Simulation summary

DFT (r2SCAN) predicts that Mg2 N2 Sr1 [P-3m1] has a volume of 14.3 Å³ per atom.